DFT-PBEsol gives a (10-10)-oriented hexagonal NbCu2 surface (space group P6/mmm) (11.0 Å film) an E_vac − E_F of 5.16 eV.

PBEsol+D3(BJ) predicts that a neutral V_{N} center in trigonal MgBe2N2 (space group P-3m1) (45-atom cell) has a computed largest eigenvalue gap in the neighborhood of the Fermi level of 2.760 eV and a computed electronic gap between occupied and empty levels of 0.228 eV.

DFT-HSE06 predicts that hexagonal CrNi7 (space group P-6m2) has a D(E) averaged from about 0.4 eV below to about 0.4 eV above E_F of 0.391 states/eV per atom, a degree of spin polarisation around E_F of -16.65 % and a largest atomic spin magnetic moment of 3.200 μ_B.

optPBE-vdW gives a neutral Np vacancy in NpSi2 (space group C2/c) (24-atom cell, Si-rich) (remark: doubtful: it includes the strain energy of another functional's geometry) a formation energy E_f of 2.33 eV.